DFT results

Formula & Method & Remark & Result & experiment \\
\hline
rhombohedral alumina(0001) covered by tantalum(110), coincidence cell 3 & r²SCAN+rVV10 with HSE06 band edges & this method failed a lab check: a barrier's change between two metals on one substrate & electron barrier 3.95 eV; hole barrier 4.25 eV & - \\
copper vanadium selenide (100) covered by BaMoO$_{3}$(100) & r²SCAN+rVV10 with HSE06 band edges & this method failed a lab check: a barrier's change between two metals on one substrate & electron barrier 0.499 eV; hole barrier 1.20 eV & - \\
indium phosphide (111)B covered by Mn$_{2}$Au(110) & r²SCAN+rVV10 with HSE06 band edges & this method failed a lab check: a barrier's change between two metals on one substrate & electron barrier 0.383 eV; hole barrier 0.999 eV & - \\
copper zinc germanium selenide (001) covered by silver(100) & r²SCAN+rVV10 with HSE06 band edges & this method failed a lab check: a barrier's change between two metals on one substrate & electron barrier 0.0220 eV; hole barrier 0.773 eV & - \\
Fm-3m Pt(111) on R-3m RbDyS2(10-14) & r²SCAN+rVV10 with HSE06 band edges & this method failed a lab check: a barrier's change between two metals on one substrate; 4f levels left out & electron barrier 1.36 eV; hole barrier 1.78 eV & - \\
zirconium dichloride (0001) covered by triiron silicide (111) & r²SCAN+rVV10 with HSE06 band edges & this method failed a lab check: a barrier's change between two metals on one substrate & electron barrier 0.472 eV; hole barrier 0.896 eV & - \\
Ba$_{3}$As$_{14}$(011) covered by niobium diarsenide (10$\bar{1}$), coincidence cell 2 & r²SCAN+rVV10 with HSE06 band edges & this method failed a lab check: a barrier's change between two metals on one substrate & electron barrier 0.854 eV; hole barrier 0.905 eV & - \\
Fm-3m Au(110) on C2/c LiTa3O8(110) & r²SCAN+rVV10 with HSE06 band edges & this method failed a lab check: a barrier's change between two metals on one substrate & electron barrier 0.981 eV; hole barrier 3.92 eV & - \\
bismuth metasilicate (110) covered by Nb$_{3}$B$_{2}$(110) & r²SCAN+rVV10 with HSE06 band edges & this method failed a lab check: a barrier's change between two metals on one substrate & electron barrier 0.708 eV; hole barrier 3.03 eV & - \\
Fm-3m Pd(111) on F-43m BeSe(111)A & r²SCAN+rVV10 with HSE06 band edges & this method failed a lab check: a barrier's change between two metals on one substrate & electron barrier 1.99 eV; hole barrier 1.34 eV & - \\
gallium nitride/a-Hf$_{0.7}$Sc$_{0.3}$O$_{1.13}$N$_{0.48}$ interface & r²SCAN with hybrid band edges & a learned potential made the glass; this method failed a lab check: barrier for electrons & electron barrier 0.964 eV & - \\
P6/mmm TaB2(0001) on F-43m ZnSe(110) & r²SCAN+rVV10 with HSE06 band edges & this method failed a lab check: a barrier's change between two metals on one substrate & electron barrier 0.217 eV; hole barrier 2.12 eV & - \\
CaMg$_{2}$Sb$_{2}$(0001) covered by lutetium(0001) & r²SCAN+rVV10 with HSE06 band edges & this method failed a lab check: a barrier's change between two metals on one substrate & electron barrier -0.0160 eV; hole barrier 1.19 eV & - \\
Al$_{5}$C$_{3}$N(0001) covered by hexagonal cobalt(0001) & r²SCAN+rVV10 with HSE06 band edges & this method failed a lab check: a barrier's change between two metals on one substrate & electron barrier 0.653 eV; hole barrier 1.65 eV & - \\
monoclinic zirconia(110) covered by gold(100) & r²SCAN+rVV10 with HSE06 band edges & this method failed a lab check: a barrier's change between two metals on one substrate & electron barrier 2.46 eV; hole barrier 2.74 eV & Au on ZrO2: Schottky barrier for electrons 3.5 eV (ALD film on (100) Si, internal photoemission) \\
KAgO(101) covered by titanium aluminide (101) & r²SCAN+rVV10 with HSE06 band edges & this method failed a lab check: a barrier's change between two metals on one substrate & electron barrier 0.584 eV; hole barrier 2.38 eV & - \\
copper germanium sulfide (010) covered by niobium diantimonide (001) & r²SCAN+rVV10 with HSE06 band edges & this method failed a lab check: a barrier's change between two metals on one substrate & electron barrier 0.309 eV; hole barrier 0.921 eV & - \\
bismuth(0001)–aluminum fluoride (11$\bar{2}$0) (rhombohedral trifluoride structure) interface & r²SCAN+rVV10 with HSE06 band edges & - & electron barrier 1.71 eV & - \\
sodium/In$_{2}$AsP(110) & r²SCAN with HSE06 band edges & this method failed a lab check: a barrier's change between two contacts on one III–V crystal; this method failed a lab check: a barrier's change between two nitrides or other such compounds on Si or Ge & electron barrier -0.265 eV; hole barrier 1.02 eV & - \\
rhombohedral molybdenum disulfide (0001) covered by neodymium monotelluride (100) & r²SCAN+rVV10 with HSE06 band edges & this method failed a lab check: a barrier's change between two metals on one substrate; 4f levels left out & electron barrier 0.429 eV; hole barrier 0.982 eV & - \\
ML hafnium diselenide/Ti$_{2}$CCl$_{2}$ & r²SCAN+rVV10 with HSE06 band edges & this method failed a lab check: a barrier's change between two contacts, against spectra & electron barrier 0.245 eV; hole barrier 0.891 eV & - \\
Nb(110) on BaF2(110) (fluorite structure) & r²SCAN+rVV10 with HSE06 band edges & - & electron barrier 2.34 eV & - \\
tungsten diselenide (0001) covered by hafnium nitride (100) & r²SCAN+rVV10 with HSE06 band edges & this method failed a lab check: a barrier's change between two metals on one substrate & electron barrier 0.372 eV; hole barrier 1.04 eV & - \\
tetragonal hafnium oxide (100) covered by Ru$_{2}$Si(010) & r²SCAN+rVV10 with HSE06 band edges & this method failed a lab check: a barrier's change between two metals on one substrate & electron barrier 2.54 eV; hole barrier 3.76 eV & - \\